Calculated properties

| Compound | Space group | Case | Theory | Remark | Result |
|---|---|---|---|---|---|
| rhombohedral PbSe3Te2Zn4 | R3m, No. 160 | - | DFT (PBEsol) | - | formation energy per atom -0.4 eV per atom |
| rhombohedral Mo3NiSe8 | R-3, No. 148 | - | DFT (PBEsol) | - | lowest zone-centre optic mode frequency (negative when imaginary) 74.08 cm-1 |
| tetragonal ordered Pd2Si0.25Ge0.75 | I4mm, No. 107 | - | DFT (PBEsol) | - | formation energy per atom -0.6 eV per atom |
| cubic MgNTi3 | Pm-3m, No. 221 | - | DFT (PBEsol) | - | e-ph coupling constant 0.275; electronic mean free path at T = 300 K 4.847 nm |
| MgLaCu | P4/nmm | - | DFT (PBEsol) | - | bulk modulus 47 GPa |
| rhombohedral BaBiCaO6P | R3, No. 146 | - | DFT (PBEsol) | without LO-TO splitting | highest optical phonon frequency at Γ 729 cm-1 |
| Au5InAl4 | P4/mmm | - | DFT (PBEsol) | - | density of states N(E) averaged over approximately EF ± 0.2 eV 0.341 states/eV per atom |
| IrIn2 | C2/m | - | vdW-DF2 | - | formation energy per atom 0.0 eV per atom |
| trigonal Ag2Pd3PtS6 | P-3m1, No. 164 | - | DFT (r2SCAN) | - | volume 19 Å³ per atom |
| trigonal ordered MnHgSe0.5Te1.5 | P3m1, No. 156 | - | MACE-MPA-0 (machine-learned potential) | not the ground state | volume 34 Å³ per atom |
| NiRhF6 | R-3 | -2.4% biaxial strain in the (0001) plane | DFT (PBEsol) | without LO-TO splitting | highest optical phonon frequency at Γ 563 cm-1 |
| rhombohedral Au3InSc4 | R-3m, No. 166 | under 1.5 GPa pressure | DFT (PBEsol) | - | lowest zone-centre optic mode frequency (negative when imaginary) 26.72 cm-1 |
| cubic ErFe4Mn | F-43m, No. 216 | - | DFT (PBEsol) | - | density of states N(E) averaged over approximately EF ± 0.2 eV 1.680 states/eV per atom; spin polarisation of the electronic states near the Fermi level -35.51 %; maximum atom-resolved spin moment 3.334 μ_B |
| orthorhombic BiInO4 | Cmmm, No. 65 | under biaxial strain of -0.75% in the (001) plane | hybrid DFT (HSE06) | - | volume 13 Å³ per atom |
| tetragonal Mo3Nb5 | P4/mmm, No. 123 | under 6 GPa pressure | HSE12s | - | density of states N(E) averaged over approximately EF ± 0.2 eV 0.701 states/eV per atom |
| orthorhombic MgO5TiZr | Cmc21, No. 36 | - | rigid-ion Morse (force field) | - | transverse elastic wave velocity in the polycrystal 4.325 km s⁻¹; elastic-constant Debye temperature TD 616.1 K |